{"compound": "PbMgSSe", "space_group": "P-6m2", "system": "(0001) in-plane biaxial strain of +1.6%", "method": "DFT (PBEsol)", "E(ε) − E(0) [meV/atom]": 3.722, "average of the two in-plane principal stresses (tension taken as positive) [GPa]": 1.634}
{"compound": "Ba2SeH2", "space_group": "I4/mmm", "system": "uniaxial [100] strain of -0.8%", "method": "r2SCAN meta-GGA", "E(ε) − E(0) [meV/atom]": 0.416, "applied uniaxial stress (σ > 0 for tension) [GPa]": -0.578}
{"compound": "Cr3WTi2C6", "space_group": "C2/m", "system": "-4.5% uniaxial strain along [010], other dimensions held", "method": "PET-OMat-S (machine-learned potential)", "E(ε) − E(0) [meV/atom]": 29.13, "applied uniaxial stress (σ > 0 for tension) [GPa]": -22.94}
{"compound": "ε-Ti2N", "space_group": "P42/mnm", "system": "+1.5% shear strain between [110] and [001]", "method": "GFN1-xTB (tight binding)", "E(ε) − E(0) [meV/atom]": 0.737, "shearing stress [GPa]": 1.266}